Computed values

Within r2SCAN+rVV10, zb-GaN:Hf with Hf on 18.8% of cation sites and compensating cation vacancies on 6.25% (no applied stress, one SQS realization with cell contents Ga₃₆Hf₉N₄₈) is found to have an effective coordination number of Ga of 3.9, an average bond length lav of Ga of 1.950 angstrom, an effective coordination number of Hf of 3.9, an average bond length lav of Hf of 2.043 angstrom, an effective coordination number of N of 3.7 and an average bond length lav of N of 1.965 angstrom. A surface O atom (bonded to 3 Ir, and to Zr of the adsorbate; 0.1 Å above the adsorbate-free surface's top heavy atom) beside intact adsorbed ZrCl4 on (111) surface of iridium with 25% of its fcc hollows occupied by oxygen in a 2×2 superstructure (areal coverage of 0.98 per square nanometer) was studied in r2SCAN+rVV10, where its length of the O–Ir bond equals 2.12 angstrom and its substrate–adsorbate bond distance d(O–Zr) equals 2.16 angstrom. A surface Ru atom (bonded to H and 9 Ru; 1.2 Å below the adsorbate-free surface's top heavy atom) beside intact adsorbed trimethyl(pyrrolidino)silane on Ru(0001)-p(2×2)-O (θ = 1/4, hcp sites) (areal coverage of 0.99 per square nanometer) was studied in RPBE ΔSCF on r2SCAN+rVV10 geometries (remark: its lab check passed, but had no case like this), where its Ru 3d5/2 binding energy (referenced to the Fermi level, calibrated to one measured line) equals 279.58 eV and its ΔEB(Ru 3d5/2) relative to the substrate line equals -0.42 eV. Within rev-vdW-DF2, Al(CH₃) on the Al/Sc-terminated (111) surface of Al₃Sc at an initial C coverage of 9.5 atoms nm⁻² (slab area 1.16 × 10⁻¹⁴ cm² per cell) (remark: this method missed its lab check on clean surfaces; the surface itself rearranges; the layer rearranges into a higher form than its reference, and a lower one may exist; the layer has a lower arrangement that the search missed; may include a further rebuilding of the surface) is found to have a formation energy, ΔE_form, using solid Al, CH₄ gas and H₂ gas as references of -0.79 eV and a ΔE_ads relative to the clean surface (positive = weaker adsorption) of -0.85 eV.